First-principles data

crystal & space group & functional & wavelength at the reflectance minimum [nm] & reflectance at the dip [%] \\
\hline
tetragonal La5Bi4As & I4/mmm, tetragonal & r2SCAN+rVV10 & 620 & 35 \\
Y2AgAu2 & P4/mbm & r2SCAN & 440 & 35 \\